Q: What does DFT (r2SCAN) give for a neutral In vacancy (4-fold site) in In3Au3PdSn2 (P3m1) (36-atom cell, from the pure elements) (remark: doubtful: a reported test of magnetic order or of stability may not show what is said of it)?
A: The formation energy E_f is 0.74 eV.

Task: estimate the DFT (LDA) result for the neutral point defect O_i in Sn2Pd6Sc (P-62m) (27-atom cell, from the pure elements) (remark: doubtful: it includes the strain energy of another functional's geometry).
Answer: formation energy E_f -2.38 eV

Task: estimate the r2SCAN+rVV10 result for the neutral point defect V_Rb in CrRb2H5 (P4/mmm) (32-atom cell, from the pure elements) (remark: not the ground state).
Answer: formation energy E_f 3.92 eV

Task: estimate the hybrid DFT (HSE06) result for the neutral point defect Y_In in InAuY (P31m) (27-atom cell, from the pure elements) (remark: doubtful: it includes the strain energy of another functional's geometry).
Answer: formation energy E_f 0.65 eV

Task: estimate the DFT (r2SCAN) result for the neutral point defect Si_Pt in Ni2PtSi3 (R3m) (24-atom cell, from the pure elements).
Answer: formation energy E_f 0.55 eV

Q: What does hybrid DFT (HSE06) give for the neutral point defect Vac_S (next to 1 Nb and 2 V) in a sheet of NbMoVS6 (27-atom cell, from the pure elements) (remark: doubtful: it includes the strain energy of another functional's geometry)?
A: The formation energy E_f is 0.99 eV.

Q: What does r2SCAN+SOC give for the neutral point defect Te_i in Cd6Se5Te (Pmm2) (24-atom cell, from the pure elements)?
A: The formation energy E_f is 2.06 eV.

Task: estimate the DFT (r2SCAN) result for the neutral point defect Au_La in AuLaBaTe3 (Cmcm) (36-atom cell, from the pure elements).
Answer: formation energy E_f 6.60 eV